Q: What does rVV10 give for SnGeS3 (space group P21/c)?
A: The avg. NN distance (S) is 2.257 Å.

Task: estimate the PBE result for ordered AgPTe0.5S2.5 (space group Cm).
Answer: avg. NN distance (S) 2.062 Å and avg. NN distance (Te) 2.466 Å